We ran PET-OMAD-S (machine-learned potential) on the (110) surface plane of As3 Ga2 In1 (C222₁, No. 20) (11.0 Å film) and found that its specific surface energy is 0.79 J m⁻². We ran PBEsol on the (11-20) surface plane of Ca1 S2 Y1 (P6₃/mmc, No. 194) (3.9 Å film) and found that its specific surface energy is 0.97 J m⁻². When the (10-10) surface plane of Mg5 Zn1 (R32, No. 155) (9.2 Å film) is calculated with LDA (remark: doubtful: it includes the strain energy of another functional's geometry), the specific surface energy is 0.79 J m⁻². We ran r2SCAN+rVV10 on the (100) surface plane of Co1 Ge2 Hf2 (P4/mbm, No. 127) (12.4 Å film) and found that its specific surface energy is 2.05 J m⁻². We ran r2SCAN on the (110) surface plane of Cu4 Y3 Zn2 (C2/m, No. 12) (3.9 Å film) and found that its specific surface energy is 1.44 J m⁻². When the (100) surface plane of Cr8 V1 (I4/mmm, No. 139) (8.5 Å film) is calculated with r2SCAN+rVV10 (remark: doubtful: it includes the strain energy of another functional's geometry), the specific surface energy is 4.38 J m⁻². When the (10-11) surface plane of Co2 Ir2 Ru1 (R-3m, No. 166) (9.1 Å film) is calculated with PBEsol, the specific surface energy is 3.08 J m⁻². When the (11-20) surface plane of Al3 Rh1 (P6₃/mmc, No. 194) (4.3 Å film) is calculated with PET-OMAD-S (machine-learned potential), the specific surface energy is 1.41 J m⁻². When the (10-10) surface plane of B6 Hf1 V2 (P6/mmm, No. 191) (9.1 Å film) is calculated with PBEsol, the specific surface energy is 3.70 J m⁻². When the (10-10) surface of Hf6GaP2 (P-62m) (18.5 Å film) is calculated with r2SCAN, the specific surface energy is 1.91 J m⁻². We ran PET-OMAD-S (machine-learned potential) on the (11-20) surface plane of Au3 Sr1 (R-3m, No. 166) (11.7 Å film) and found that its specific surface energy is 0.82 J m⁻². We ran rigid-ion Morse (force field) on the (010) surface plane of monocalcium aluminate (P2₁/m, No. 11) (7.5 Å film) and found that its specific surface energy is 1.60 J m⁻². When the (10-11) surface plane of Co3 Ni2 (R-3m, No. 166) (8.5 Å film) is calculated with LDA (remark: doubtful: it includes the strain energy of another functional's geometry), the specific surface energy is 3.38 J m⁻². When the (11-20) surface plane of barium zinc oxysulfide (P3m1, No. 156) (8.0 Å film) is calculated with PET-OMAD-S+D3(BJ) (machine-learned potential), the specific surface energy is 0.78 J m⁻². We ran HISS on the (10-10) surface plane of Ca3 Mg4 Y2 (P-3m1, No. 164) (9.5 Å film) (remark: doubtful: it includes the strain energy of another functional's geometry) and found that its specific surface energy is 0.87 J m⁻². When the (11-20) surface of InAl3P2Sb2 (R3m) (4.2 Å film) is calculated with r2SCAN+SOC (remark: doubtful: it includes the strain energy of another functional's geometry), the specific surface energy is 0.53 J m⁻².